DFT results

| Crystal | System | Theory | Remark | Average low-frequency dielectric constant at constant strain | Clamped static out-of-plane κ for a long axis about 55° and a 2-fold axis about 55° to the film normal, the normal lying in the obtuse angle | ε<sub>∞</sub> (mean) | Smallest principal static relative permittivity, strain-clamped | Second-largest principal static permittivity at constant strain | Largest eigenvalue of the static dielectric tensor at fixed strain |
|---|---|---|---|---|---|---|---|---|---|
| Y-doped monoclinic ZrO<sub>2</sub> (P21/c) with Y on 6.25% of cation sites and charge-compensating vacancies on 1.56% of O sites | epitaxially strained to the (111) plane of the polar phase at +1% biaxial strain, in its own lowest-energy orientation, single Zr<sub>30</sub>Y<sub>2</sub>O<sub>63</sub> SQS | DFT-LDA | not checked against measurements | 20.4 | 21.1 | 5.39 | 18.4 | 20.7 | 22.0 |